Relaxed structures from a DFT study of the etch step *RuO3 + *F → RuO3F(g) (the Ru is an adatom, and takes F from the terrace) on Ru(10-10) with 1.1 F per nm² on its terrace

They can include metastable forms and reference structures, such as a clean host or a free molecule. Learned potentials proposed many of the starting structures, and made any amorphous part.

A slab (FO3Ru65), relaxed in r2SCAN+rVV10 with the first 32 atoms held:
69
Lattice="10.788 0 0 -5.394 8.5036 0 0 0 22.5" pbc="T T F"
Ru 0 1.063 6
Ru 2.697 1.063 6
Ru 5.394 1.063 6
Ru 8.091 1.063 6
Ru -2.697 5.315 6
Ru 0 5.315 6
Ru 2.697 5.315 6
Ru 5.394 5.315 6
Ru -1.349 3.189 6.779
Ru 1.349 3.189 6.779
Ru 4.046 3.189 6.779
Ru 6.743 3.189 6.779
Ru -4.045 7.441 6.779
Ru -1.348 7.441 6.779
Ru 1.349 7.441 6.779
Ru 4.046 7.441 6.779
Ru 1.349 1.063 8.336
Ru 4.045 1.063 8.336
Ru 6.743 1.063 8.336
Ru 9.44 1.063 8.336
Ru -1.349 5.315 8.336
Ru 1.349 5.315 8.336
Ru 4.046 5.315 8.336
Ru 6.743 5.315 8.336
Ru 0 3.189 9.114
Ru 2.697 3.189 9.114
Ru 5.394 3.189 9.114
Ru 8.091 3.189 9.114
Ru -2.697 7.441 9.114
Ru 0 7.441 9.114
Ru 2.697 7.441 9.114
Ru 5.394 7.441 9.114
Ru -0.024 1.068 10.672
Ru 2.698 1.067 10.685
Ru 5.415 1.056 10.667
Ru 8.097 1.061 10.702
Ru -2.691 5.317 10.709
Ru -0.001 5.32 10.707
Ru 2.7 5.312 10.703
Ru 5.391 5.315 10.704
Ru 1.33 3.184 11.45
Ru 4.071 3.188 11.449
Ru 6.745 3.198 11.448
Ru -1.342 3.182 11.468
Ru -4.063 7.439 11.454
Ru -1.341 7.431 11.477
Ru 1.346 7.447 11.478
Ru 4.049 7.444 11.472
Ru 4.033 1.058 12.936
Ru 1.352 1.037 12.965
Ru 6.728 1.1 12.992
Ru 9.438 1.06 13.015
Ru -1.314 5.264 13.013
Ru 1.327 5.318 12.987
Ru 6.744 5.307 13.02
Ru 4.042 5.354 12.995
Ru 8.08 3.186 13.694
Ru 2.658 7.427 13.728
Ru 5.412 7.442 13.712
Ru 0.041 3.144 13.818
Ru 5.399 3.133 13.826
Ru 2.695 3.209 13.795
Ru -2.739 7.439 13.777
Ru 0.037 7.503 13.868
Ru 2.728 1.082 15.107
O 1.385 2.641 15.247
O 4.128 2.814 15.221
O -1.496 7.964 15.238
F 1.5 7.429 15.432

A slab (FO3Ru65), relaxed in r2SCAN+rVV10 with the first 32 atoms held:
69
Lattice="10.788 0 0 -5.394 8.5036 0 0 0 22.5" pbc="T T F"
Ru 0 1.063 6
Ru 2.697 1.063 6
Ru 5.394 1.063 6
Ru 8.091 1.063 6
Ru -2.697 5.315 6
Ru 0 5.315 6
Ru 2.697 5.315 6
Ru 5.394 5.315 6
Ru -1.349 3.189 6.779
Ru 1.349 3.189 6.779
Ru 4.046 3.189 6.779
Ru 6.743 3.189 6.779
Ru -4.045 7.441 6.779
Ru -1.348 7.441 6.779
Ru 1.349 7.441 6.779
Ru 4.046 7.441 6.779
Ru 1.349 1.063 8.336
Ru 4.045 1.063 8.336
Ru 6.743 1.063 8.336
Ru 9.44 1.063 8.336
Ru -1.349 5.315 8.336
Ru 1.349 5.315 8.336
Ru 4.046 5.315 8.336
Ru 6.743 5.315 8.336
Ru 0 3.189 9.114
Ru 2.697 3.189 9.114
Ru 5.394 3.189 9.114
Ru 8.091 3.189 9.114
Ru -2.697 7.441 9.114
Ru 0 7.441 9.114
Ru 2.697 7.441 9.114
Ru 5.394 7.441 9.114
Ru 0 1.062 10.703
Ru 2.697 1.073 10.695
Ru 5.391 1.062 10.709
Ru 8.092 1.069 10.702
Ru -2.705 5.319 10.714
Ru -0.018 5.309 10.678
Ru 2.7 5.311 10.67
Ru 5.389 5.312 10.703
Ru 1.346 7.452 11.434
Ru -1.356 3.201 11.487
Ru 1.35 3.19 11.465
Ru 4.054 3.189 11.464
Ru 6.749 3.178 11.484
Ru -4.048 7.433 11.48
Ru -1.36 7.432 11.478
Ru 4.035 7.45 11.467
Ru 1.347 5.317 12.851
Ru 6.765 1.042 13.012
Ru 1.369 1.066 13.002
Ru 4.022 1.071 13.003
Ru 9.446 1.074 13.019
Ru 4.082 5.332 12.986
Ru 6.74 5.279 13.023
Ru -1.334 5.297 13.079
Ru 5.386 3.147 13.743
Ru 8.076 3.181 13.718
Ru 5.403 7.436 13.674
Ru -2.74 7.475 13.681
Ru -0.083 7.468 13.745
Ru 0.04 3.107 13.765
Ru 2.754 7.439 13.842
Ru 2.697 3.33 13.895
O -0.552 5.975 14.957
Ru 1.415 5.717 15.228
O 1.139 3.763 15.275
F 4.167 3.132 15.427
O 2.594 7.082 15.714

A slab (FO3Ru65, net moment 1 μB), relaxed in r2SCAN+rVV10 with the first 32 atoms held:
69
Lattice="10.788 0 0 -5.394 8.5036 0 0 0 22.5" pbc="T T F"
Ru 0 1.063 6
Ru 2.697 1.063 6
Ru 5.394 1.063 6
Ru 8.091 1.063 6
Ru -2.697 5.315 6
Ru 0 5.315 6
Ru 2.697 5.315 6
Ru 5.394 5.315 6
Ru -1.349 3.189 6.779
Ru 1.349 3.189 6.779
Ru 4.046 3.189 6.779
Ru 6.743 3.189 6.779
Ru -4.045 7.441 6.779
Ru -1.348 7.441 6.779
Ru 1.349 7.441 6.779
Ru 4.046 7.441 6.779
Ru 1.349 1.063 8.336
Ru 4.045 1.063 8.336
Ru 6.743 1.063 8.336
Ru 9.44 1.063 8.336
Ru -1.349 5.315 8.336
Ru 1.349 5.315 8.336
Ru 4.046 5.315 8.336
Ru 6.743 5.315 8.336
Ru 0 3.189 9.114
Ru 2.697 3.189 9.114
Ru 5.394 3.189 9.114
Ru 8.091 3.189 9.114
Ru -2.697 7.441 9.114
Ru 0 7.441 9.114
Ru 2.697 7.441 9.114
Ru 5.394 7.441 9.114
Ru 0 1.063 10.701
Ru 2.698 1.073 10.693
Ru 5.392 1.062 10.708
Ru 8.091 1.07 10.7
Ru -2.705 5.32 10.711
Ru -0.017 5.308 10.677
Ru 2.699 5.312 10.669
Ru 5.389 5.311 10.701
Ru 1.346 7.452 11.435
Ru -1.358 3.201 11.485
Ru 1.351 3.19 11.466
Ru 4.053 3.19 11.463
Ru 6.747 3.178 11.486
Ru -4.048 7.434 11.48
Ru -1.359 7.432 11.476
Ru 4.036 7.45 11.467
Ru 1.348 5.316 12.85
Ru 6.766 1.034 13.006
Ru 1.369 1.068 12.998
Ru 4.023 1.069 13
Ru 9.446 1.073 13.015
Ru 4.077 5.33 12.981
Ru 6.739 5.287 13.017
Ru -1.331 5.298 13.077
Ru 5.383 3.154 13.742
Ru 8.077 3.183 13.722
Ru 5.404 7.433 13.68
Ru -2.738 7.469 13.684
Ru -0.08 7.467 13.744
Ru 0.041 3.105 13.762
Ru 2.752 7.447 13.843
Ru 2.692 3.324 13.896
O -0.546 5.973 14.957
Ru 1.421 5.708 15.227
O 1.139 3.755 15.279
F 4.163 3.13 15.428
O 2.599 7.072 15.713

A slab (FO3Ru65), relaxed in r2SCAN+rVV10 with the first 32 atoms held:
69
Lattice="10.788 0 0 -5.394 8.5036 0 0 0 22.5" pbc="T T F"
Ru 0 1.063 6
Ru 2.697 1.063 6
Ru 5.394 1.063 6
Ru 8.091 1.063 6
Ru -2.697 5.315 6
Ru 0 5.315 6
Ru 2.697 5.315 6
Ru 5.394 5.315 6
Ru -1.349 3.189 6.779
Ru 1.349 3.189 6.779
Ru 4.046 3.189 6.779
Ru 6.743 3.189 6.779
Ru -4.045 7.441 6.779
Ru -1.348 7.441 6.779
Ru 1.349 7.441 6.779
Ru 4.046 7.441 6.779
Ru 1.349 1.063 8.336
Ru 4.045 1.063 8.336
Ru 6.743 1.063 8.336
Ru 9.44 1.063 8.336
Ru -1.349 5.315 8.336
Ru 1.349 5.315 8.336
Ru 4.046 5.315 8.336
Ru 6.743 5.315 8.336
Ru 0 3.189 9.114
Ru 2.697 3.189 9.114
Ru 5.394 3.189 9.114
Ru 8.091 3.189 9.114
Ru -2.697 7.441 9.114
Ru 0 7.441 9.114
Ru 2.697 7.441 9.114
Ru 5.394 7.441 9.114
Ru 0.006 1.069 10.696
Ru 2.697 1.074 10.705
Ru 5.393 1.074 10.701
Ru 8.091 1.064 10.698
Ru -2.698 5.312 10.706
Ru -0.012 5.322 10.681
Ru 2.697 5.304 10.691
Ru 5.385 5.315 10.714
Ru -1.358 3.179 11.455
Ru 1.342 3.182 11.478
Ru 4.058 3.199 11.493
Ru 6.738 3.18 11.471
Ru -4.047 7.425 11.479
Ru -1.345 7.437 11.454
Ru 4.056 7.443 11.483
Ru 1.338 7.453 11.465
Ru 1.324 5.316 12.887
Ru 1.356 1.044 13
Ru 4.051 1.03 12.991
Ru 6.726 1.071 13.004
Ru 9.457 1.1 13.016
Ru -1.38 5.3 12.992
Ru 6.72 5.266 13.015
Ru 4.029 5.326 13.066
Ru 8.103 3.177 13.709
Ru -2.701 7.434 13.676
Ru 2.757 7.492 13.699
Ru 5.45 7.472 13.68
Ru 2.706 3.145 13.839
Ru -0.034 3.224 13.805
Ru 5.381 3.189 13.756
Ru 0.006 7.467 13.815
O 3.216 6.079 14.994
O 1.268 3.232 15.344
Ru 1.523 5.129 15.278
F 4.213 3.09 15.428
O 0.356 6.6 15.443

A slab (FO3Ru65, net moment 0.8 μB), relaxed in r2SCAN+rVV10 with the first 32 atoms held:
69
Lattice="10.788 0 0 -5.394 8.5036 0 0 0 22.5" pbc="T T F"
Ru 0 1.063 6
Ru 2.697 1.063 6
Ru 5.394 1.063 6
Ru 8.091 1.063 6
Ru -2.697 5.315 6
Ru 0 5.315 6
Ru 2.697 5.315 6
Ru 5.394 5.315 6
Ru -1.349 3.189 6.779
Ru 1.349 3.189 6.779
Ru 4.046 3.189 6.779
Ru 6.743 3.189 6.779
Ru -4.045 7.441 6.779
Ru -1.348 7.441 6.779
Ru 1.349 7.441 6.779
Ru 4.046 7.441 6.779
Ru 1.349 1.063 8.336
Ru 4.045 1.063 8.336
Ru 6.743 1.063 8.336
Ru 9.44 1.063 8.336
Ru -1.349 5.315 8.336
Ru 1.349 5.315 8.336
Ru 4.046 5.315 8.336
Ru 6.743 5.315 8.336
Ru 0 3.189 9.114
Ru 2.697 3.189 9.114
Ru 5.394 3.189 9.114
Ru 8.091 3.189 9.114
Ru -2.697 7.441 9.114
Ru 0 7.441 9.114
Ru 2.697 7.441 9.114
Ru 5.394 7.441 9.114
Ru 0.005 1.069 10.693
Ru 2.697 1.073 10.704
Ru 5.392 1.074 10.699
Ru 8.091 1.064 10.698
Ru -2.697 5.311 10.704
Ru -0.01 5.321 10.68
Ru 2.696 5.304 10.69
Ru 5.385 5.314 10.711
Ru -1.358 3.181 11.455
Ru 1.342 3.183 11.479
Ru 4.059 3.201 11.493
Ru 6.737 3.181 11.471
Ru -4.047 7.426 11.478
Ru -1.344 7.437 11.455
Ru 4.056 7.443 11.48
Ru 1.338 7.453 11.465
Ru 1.326 5.316 12.89
Ru 1.357 1.048 12.993
Ru 4.053 1.032 12.987
Ru 6.728 1.065 12.999
Ru 9.457 1.096 13.011
Ru -1.376 5.298 12.988
Ru 6.725 5.274 13.01
Ru 4.029 5.328 13.065
Ru 8.1 3.181 13.708
Ru -2.701 7.431 13.68
Ru 2.755 7.491 13.695
Ru 5.448 7.468 13.683
Ru 2.691 3.146 13.838
Ru -0.02 3.222 13.802
Ru 5.387 3.186 13.759
Ru 0.013 7.459 13.812
O 3.209 6.077 14.993
Ru 1.523 5.101 15.294
F 4.205 3.095 15.423
O 1.261 3.201 15.358
O 0.373 6.584 15.441

A slab (FO3Ru65, net moment 0.1 μB), relaxed in r2SCAN+rVV10 with the first 32 atoms held:
69
Lattice="10.788 0 0 -5.394 8.5036 0 0 0 22.5" pbc="T T F"
Ru 0 1.063 6
Ru 2.697 1.063 6
Ru 5.394 1.063 6
Ru 8.091 1.063 6
Ru -2.697 5.315 6
Ru 0 5.315 6
Ru 2.697 5.315 6
Ru 5.394 5.315 6
Ru -1.349 3.189 6.779
Ru 1.349 3.189 6.779
Ru 4.046 3.189 6.779
Ru 6.743 3.189 6.779
Ru -4.045 7.441 6.779
Ru -1.348 7.441 6.779
Ru 1.349 7.441 6.779
Ru 4.046 7.441 6.779
Ru 1.349 1.063 8.336
Ru 4.045 1.063 8.336
Ru 6.743 1.063 8.336
Ru 9.44 1.063 8.336
Ru -1.349 5.315 8.336
Ru 1.349 5.315 8.336
Ru 4.046 5.315 8.336
Ru 6.743 5.315 8.336
Ru 0 3.189 9.114
Ru 2.697 3.189 9.114
Ru 5.394 3.189 9.114
Ru 8.091 3.189 9.114
Ru -2.697 7.441 9.114
Ru 0 7.441 9.114
Ru 2.697 7.441 9.114
Ru 5.394 7.441 9.114
Ru -0.024 1.068 10.671
Ru 2.698 1.066 10.684
Ru 5.413 1.055 10.667
Ru 8.095 1.062 10.701
Ru -2.691 5.318 10.708
Ru -0.002 5.318 10.706
Ru 2.699 5.313 10.703
Ru 5.389 5.314 10.703
Ru 4.07 3.188 11.45
Ru 6.744 3.199 11.448
Ru -1.342 3.184 11.465
Ru 1.331 3.183 11.45
Ru -4.065 7.439 11.452
Ru -1.342 7.431 11.477
Ru 1.345 7.446 11.478
Ru 4.047 7.443 11.475
Ru 4.034 1.059 12.936
Ru 1.353 1.037 12.964
Ru 6.728 1.099 12.986
Ru 9.44 1.064 13.007
Ru -1.315 5.269 13.01
Ru 1.328 5.315 12.984
Ru 4.045 5.342 12.99
Ru 6.745 5.31 13.017
Ru 8.081 3.184 13.696
Ru 2.658 7.437 13.729
Ru 5.41 7.441 13.714
Ru 0.041 3.137 13.82
Ru 5.396 3.133 13.825
Ru 2.695 3.213 13.793
Ru -2.736 7.44 13.779
Ru 0.028 7.495 13.868
Ru 2.732 1.089 15.109
O 4.125 2.798 15.225
O -1.499 7.966 15.243
O 1.392 2.649 15.251
F 1.492 7.42 15.43

A slab (FO3Ru65, net moment 0.7 μB), relaxed in r2SCAN+rVV10 with the first 32 atoms held:
69
Lattice="10.788 0 0 -5.394 8.5036 0 0 0 22.5" pbc="T T F"
Ru 0 1.063 6
Ru 2.697 1.063 6
Ru 5.394 1.063 6
Ru 8.091 1.063 6
Ru -2.697 5.315 6
Ru 0 5.315 6
Ru 2.697 5.315 6
Ru 5.394 5.315 6
Ru -1.349 3.189 6.779
Ru 1.349 3.189 6.779
Ru 4.046 3.189 6.779
Ru 6.743 3.189 6.779
Ru -4.045 7.441 6.779
Ru -1.348 7.441 6.779
Ru 1.349 7.441 6.779
Ru 4.046 7.441 6.779
Ru 1.349 1.063 8.336
Ru 4.045 1.063 8.336
Ru 6.743 1.063 8.336
Ru 9.44 1.063 8.336
Ru -1.349 5.315 8.336
Ru 1.349 5.315 8.336
Ru 4.046 5.315 8.336
Ru 6.743 5.315 8.336
Ru 0 3.189 9.114
Ru 2.697 3.189 9.114
Ru 5.394 3.189 9.114
Ru 8.091 3.189 9.114
Ru -2.697 7.441 9.114
Ru 0 7.441 9.114
Ru 2.697 7.441 9.114
Ru 5.394 7.441 9.114
Ru 0.002 1.064 10.7
Ru 2.698 1.06 10.706
Ru 5.396 1.061 10.702
Ru 8.088 1.061 10.708
Ru -2.698 5.314 10.7
Ru -0.013 5.308 10.678
Ru 2.696 5.322 10.681
Ru 5.415 5.318 10.675
Ru 4.069 3.186 11.439
Ru 1.327 7.448 11.447
Ru -1.344 3.191 11.47
Ru 1.349 3.175 11.482
Ru 6.729 3.194 11.491
Ru -4.049 7.439 11.456
Ru -1.341 7.445 11.466
Ru 4.067 7.45 11.459
Ru 1.37 5.328 12.929
Ru 4.026 5.295 12.928
Ru 1.311 1.002 13.005
Ru 4.05 1.055 13.011
Ru 6.72 1.084 13.007
Ru 9.464 1.098 13.006
Ru -1.352 5.314 13.003
Ru 6.743 5.333 13.004
Ru 2.671 3.164 13.738
Ru 8.105 3.185 13.701
Ru -2.683 7.442 13.7
Ru 5.374 3.224 13.762
Ru -0.001 3.256 13.821
Ru 0.003 7.366 13.813
Ru 5.363 7.37 13.814
Ru 2.712 7.469 13.79
O 1.446 3.717 15.219
Ru 2.723 5.341 15.154
O 1.339 6.812 15.213
O 4.018 6.94 15.257
F 4.294 4.028 15.567

A slab (FO3Ru65, net moment 0.5 μB), relaxed in r2SCAN+rVV10 with the first 32 atoms held:
69
Lattice="10.788 0 0 -5.394 8.5036 0 0 0 22.5" pbc="T T F"
Ru 0 1.063 6
Ru 2.697 1.063 6
Ru 5.394 1.063 6
Ru 8.091 1.063 6
Ru -2.697 5.315 6
Ru 0 5.315 6
Ru 2.697 5.315 6
Ru 5.394 5.315 6
Ru -1.349 3.189 6.779
Ru 1.349 3.189 6.779
Ru 4.046 3.189 6.779
Ru 6.743 3.189 6.779
Ru -4.045 7.441 6.779
Ru -1.348 7.441 6.779
Ru 1.349 7.441 6.779
Ru 4.046 7.441 6.779
Ru 1.349 1.063 8.336
Ru 4.045 1.063 8.336
Ru 6.743 1.063 8.336
Ru 9.44 1.063 8.336
Ru -1.349 5.315 8.336
Ru 1.349 5.315 8.336
Ru 4.046 5.315 8.336
Ru 6.743 5.315 8.336
Ru 0 3.189 9.114
Ru 2.697 3.189 9.114
Ru 5.394 3.189 9.114
Ru 8.091 3.189 9.114
Ru -2.697 7.441 9.114
Ru 0 7.441 9.114
Ru 2.697 7.441 9.114
Ru 5.394 7.441 9.114
Ru -0.001 1.062 10.7
Ru 2.698 1.064 10.694
Ru 5.398 1.063 10.701
Ru 8.094 1.06 10.707
Ru -2.694 5.313 10.703
Ru 0.005 5.311 10.702
Ru 2.7 5.307 10.697
Ru 5.415 5.316 10.672
Ru -1.338 3.184 11.48
Ru 1.342 3.175 11.451
Ru 4.062 3.19 11.465
Ru 6.746 3.181 11.453
Ru -4.05 7.445 11.461
Ru -1.341 7.443 11.475
Ru 1.353 7.425 11.497
Ru 4.054 7.455 11.478
Ru 4.049 5.341 12.919
Ru 1.344 1.059 13.012
Ru 4.049 1.071 12.995
Ru 6.72 1.089 13.005
Ru 9.448 1.072 13.008
Ru -1.38 5.313 13.004
Ru 1.313 5.283 13.016
Ru 6.753 5.301 12.986
Ru 8.101 3.182 13.699
Ru -0.054 7.438 13.682
Ru 2.657 7.429 13.727
Ru -2.69 7.457 13.68
Ru -0.01 3.173 13.767
Ru 2.729 3.185 13.793
Ru 5.373 3.218 13.781
Ru 5.379 7.405 13.833
O 1.388 4.341 14.866
O 4.168 3.737 15.282
Ru 3.327 5.481 15.32
O 4.901 6.526 15.417
F 2.317 7.204 15.772

A slab (FO3Ru65, net moment 0.7 μB), relaxed in r2SCAN+rVV10 with the first 32 atoms held:
69
Lattice="10.788 0 0 -5.394 8.5036 0 0 0 22.5" pbc="T T F"
Ru 0 1.063 6
Ru 2.697 1.063 6
Ru 5.394 1.063 6
Ru 8.091 1.063 6
Ru -2.697 5.315 6
Ru 0 5.315 6
Ru 2.697 5.315 6
Ru 5.394 5.315 6
Ru -1.349 3.189 6.779
Ru 1.349 3.189 6.779
Ru 4.046 3.189 6.779
Ru 6.743 3.189 6.779
Ru -4.045 7.441 6.779
Ru -1.348 7.441 6.779
Ru 1.349 7.441 6.779
Ru 4.046 7.441 6.779
Ru 1.349 1.063 8.336
Ru 4.045 1.063 8.336
Ru 6.743 1.063 8.336
Ru 9.44 1.063 8.336
Ru -1.349 5.315 8.336
Ru 1.349 5.315 8.336
Ru 4.046 5.315 8.336
Ru 6.743 5.315 8.336
Ru 0 3.189 9.114
Ru 2.697 3.189 9.114
Ru 5.394 3.189 9.114
Ru 8.091 3.189 9.114
Ru -2.697 7.441 9.114
Ru 0 7.441 9.114
Ru 2.697 7.441 9.114
Ru 5.394 7.441 9.114
Ru -0.002 1.062 10.7
Ru 2.701 1.064 10.708
Ru 5.392 1.065 10.702
Ru 8.09 1.065 10.706
Ru -2.695 5.315 10.7
Ru -0.021 5.311 10.675
Ru 2.699 5.307 10.681
Ru 5.407 5.322 10.678
Ru 4.067 3.182 11.446
Ru 1.326 7.444 11.439
Ru -1.344 3.191 11.455
Ru 1.328 3.18 11.458
Ru 6.736 3.185 11.467
Ru -4.049 7.439 11.47
Ru -1.334 7.436 11.491
Ru 4.046 7.455 11.482
Ru 1.368 5.335 12.927
Ru 4.024 5.3 12.928
Ru 1.324 1.027 13.007
Ru 4.068 1.044 13.007
Ru 6.738 1.07 13.011
Ru 9.476 1.125 13.005
Ru -1.347 5.295 13.004
Ru 6.748 5.317 13.002
Ru 8.075 3.187 13.7
Ru -2.711 7.445 13.701
Ru 2.723 7.465 13.739
Ru 2.679 3.162 13.79
Ru 0.037 3.258 13.813
Ru 5.397 3.264 13.815
Ru 0.021 7.405 13.761
Ru 5.396 7.373 13.822
O 4.058 3.818 15.209
Ru 2.672 5.288 15.154
O 3.949 6.913 15.218
O 1.378 3.689 15.261
F 1.101 6.6 15.569
